Calculated properties

When Ti₃NO₂ in No. 164 is calculated with DFT-PBEsol, the formation energy is -2.36 eV per atom. When NiCoSi in No. 194 is calculated with DFT-PBEsol, the formation energy is -0.53 eV per atom. When Cu₃Fe₃C₂ in No. 155 is calculated with DFT (r2SCAN) (remark: doubtful: it includes the strain energy of another functional's geometry), the formation energy is 0.40 eV per atom. We ran vdW-DF3-opt1 on Ti2VAu in Ama2 and found that its formation energy is -0.30 eV per atom. When SrBa₂Sb₂ in No. 164 is calculated with DFT (r2SCAN), the formation energy is -1.23 eV per atom. When TlHgKCl₆ in No. 149 is calculated with DFT-PBEsol, the formation energy is -0.99 eV per atom. We ran hybrid DFT (HSE06) on HfSSe in No. 186 (remark: doubtful: it includes the strain energy of another functional's geometry) and found that its formation energy is -1.64 eV per atom. When Cu₄IrNb in No. 216 is calculated with DFT (LDA), the formation energy is -0.16 eV per atom. When ordered ZrI₂.₅Cl₀.₅ in No. 38 is calculated with PET-OMat-S+D3(BJ) (machine-learned potential), the formation energy is -1.41 eV per atom. We ran optB88-vdW on PtFeBaP₂ in No. 22 (remark: doubtful: it includes the strain energy of another functional's geometry) and found that its formation energy is -0.80 eV per atom. We ran DFT-PBEsol on WPt3 in P63/mmc and found that its formation energy is -0.24 eV per atom. We ran MACE-MPA-0 (machine-learned potential) on Y₂Se₃ in No. 206 and found that its formation energy is -1.89 eV per atom.